* interstitial H near the SiO₂/Si₀.₅Ge₀.₅(001) interface, with the Si₀.₅Ge₀.₅ strained to Si, 1.1 Å from interface 2 in a-SiO₂, bonded to 2 Si for q = +1 and to 1 Si for q = -1: TASK (remark: one site in one model; one charge is only metastable; its rebonding leaves an atom further out short of a bond; its depth differs with its charge; the same calculation in HSE06 missed its lab check) E(+1/0) − EV, with EV of Si₀.₅Ge₀.₅ -0.06 eV